Task: estimate the AM05 result for AlB2-type TiB2 (P6/mmm).
Answer: density of states within about 0.4 eV of the Fermi energy 0.138 states/eV per atom

Task: estimate the r²SCAN result for ZnMn3O4 (P-43m, cubic) (remark: not the ground state).
Answer: density of states within about 0.4 eV of the Fermi energy 0.146 states/eV per atom, spin polarisation near the Fermi level 98.97 %, ω_max(Γ) of the simulation cell 509.3 cm-1, maximum site-projected spin moment 4.220 μB and mixing energy relative to ZnO and MnO in the F-43m structure -9.447 meV atom⁻¹